Crystal  Symmetry  Theory  Shortest distance from H to its first shell of neighbours [Å]  Longest distance from H to its first shell of neighbours [Å]
C₁₈H₈N₄O₂  C2/m, #12  r2SCAN+D3(BJ)  1.082  1.085
C₂₄H₂₈N₂O₄  C2/c, #15  r2SCAN+D3(BJ)  1.022  1.092
C₃₁H₁₉N₃  Cc, #9  rVV10  1.087  1.091
C₈H₄N₂S₂  P2₁/c, #14  r2SCAN+D3(BJ)  1.080  1.082